DFT results

Q: What does MACE-MPA-0+D3(BJ) (machine-learned potential) give for trigonal P2Se3 [P-3m1, trigonal]?
A: The shear modulus (Hill average) is 19.17 GPa, the Young's modulus (Hill average) is 50.46 GPa, the elastic constant C11 is 77.17 GPa, the elastic constant C12 is 33.99 GPa, the elastic constant C13 is 30.51 GPa and the elastic constant C33 is 68.68 GPa.

Task: estimate the DFT (LDA) result for VRh3 [R-3m].
Answer: density of states within about 0.4 eV of the Fermi level 0.792 states/eV per atom

Q: What does DFT (r2SCAN) give for tetragonal CaNiAgSi2 [I-4m2, tetragonal]?
A: The lowest optical phonon at the zone centre (negative if imaginary) is 113.5 cm⁻¹.

Task: estimate the BEEF-vdW result for hexagonal TiAuAl [P-6m2, hexagonal].
Answer: energy of formation -0.40 eV/atom

Q: What does DFT (r2SCAN) give for SrSn4SeS4 [Imm2]?
A: The density is 4.941 g/cm³, the mean distance to the nearest neighbour is 2.932 Å, the lattice constant a is 4.182 Å, the lattice constant b is 5.912 Å, the lattice constant c is 20.93 Å and the mean distance from Se to its 6 nearest neighbours is 2.985 Å.

Task: estimate the PET-OMat-S (machine-learned potential) result for rhombohedral NiSnO3 [R-3, rhombohedral] (-2.25% [11-20] uniaxial strain, lateral dimensions fixed) (remark: without LO-TO splitting).
Answer: top optical phonon 618 cm-1

Q: What does hybrid DFT (HSE06) give for tetragonal GeC [P4_2/mnm, tetragonal] (same cell size and shape as SiC)?
A: The calculated smallest direct gap is 3.532 eV.

Q: What does MACE-MPA-0 (machine-learned potential) give for rhombohedral MoAu3 [R-3m, rhombohedral] (remark: without LO-TO splitting)?
A: The top optical phonon is 162 cm-1.

Task: estimate the DFT (r2SCAN) result for SrInS2Cl [C2/m].
Answer: density 3.570 g/cm³, mean distance to the nearest neighbour 2.670 Å, lattice constant a 13.72 Å, lattice constant b 3.903 Å, lattice constant c 10.51 Å and β of the conventional cell 92.68 °

Q: What does SCAN+rVV10 give for triclinic CaAl2Ga2O7 [P-1, triclinic] (remark: doubtful: it includes the strain energy of another functional's geometry)?
A: The energy of formation is -2.89 eV/atom.

Task: estimate the DFT-PBEsol result for tetragonal BiSbNb2O8 [I-4, tetragonal].
Answer: mean electronic relative permittivity 7.122, long-wavelength refractive index (mean over directions) 2.669 and birefringence (extraordinary less ordinary index) -0.200

Q: What does MACE-MPA-0 (machine-learned potential) give for rhombohedral Sn7Se4Te3 [R3m, rhombohedral]?
A: The shear modulus (Hill average) is 20.35 GPa, the Young's modulus (Hill average) is 52.64 GPa, the elastic constant C11 is 69.64 GPa, the elastic constant C12 is 25.08 GPa, the elastic constant C13 is 34.76 GPa and the elastic constant C33 is 54.36 GPa.

Task: estimate the mBEEF result for tetragonal LiVPd2 [P4/mmm, tetragonal].
Answer: volume 13.3 Å³/atom

Task: estimate the rVV10 result for trigonal Al2Ge [P-3m1, trigonal].
Answer: volume 20.1 Å³/atom

Task: estimate the OFR2 result for cubic Na3LuO3 [Pm-3m, cubic].
Answer: hole mass (harmonic mean over directions) 0.676 m_e

Q: What does SCAN+rVV10 give for trigonal La3Te2S [P-3m1, trigonal] (at a pressure of 2 GPa)?
A: The density of states within about 0.2 eV of the Fermi level is 0.626 states/eV per atom.

Q: What does r2SCAN+D3(BJ) give for orthorhombic Pt2Pd2In [Immm, orthorhombic]?
A: The energy of formation is -0.30 eV/atom.

Q: What does PET-OMAD-S (machine-learned potential) give for Sn3GeSi2 [Imm2]?
A: The lowest optical phonon at the zone centre (negative if imaginary) is 45.42 cm⁻¹.

Task: estimate the PET-MAD-S 1.6 (machine-learned potential) result for hexagonal Co3Si [P6_3/mmc, hexagonal] (+2.4% uniaxial deformation along [0001]).
Answer: volume 10.2 Å³/atom

Q: What does DFT (LDA) give for hexagonal ScNiGe [P6_3mc, hexagonal] (remark: doubtful: it includes the strain energy of another functional's geometry)?
A: The energy of formation is -0.79 eV/atom.

Task: estimate the DFT-PBEsol result for rhombohedral RhCu2Al4 [R-3m, rhombohedral] (remark: without LO-TO splitting).
Answer: top optical phonon 353 cm-1

Q: What does DFT (r2SCAN) give for Ta3MoCo2 [Fmm2]?
A: The volume is 14.9 Å³/atom.

Q: What does PET-MAD-S 1.6 (machine-learned potential) give for orthorhombic Sc2Pd2LiAu [Amm2, orthorhombic]?
A: The volume is 17.2 Å³/atom.

Q: What does AM05 give for β-TeO3?
A: The calculated smallest direct gap is 1.455 eV.